DFT results

With rev-vdW-DF2, we obtain for HCO adsorbed on the Ru(10-11) surface a shortest adsorbate-to-substrate C–Ru bond distance of 2.08 angstrom, a shortest adsorbate-to-substrate O–Ru bond distance of 2.09 angstrom, a length of the C–H bond in the adsorbed state of 1.11 angstrom and a length of the C–O bond in the adsorbed state of 1.38 angstrom.